crystal & functional & minimum interfacial distance [Å] & dipole potential step across the interface [eV] \\
\hline
film of orthorhombic InSbS$_{3}$(001) on cubic Si(100) & r²SCAN+rVV10 & 2.12 & -0.0578 \\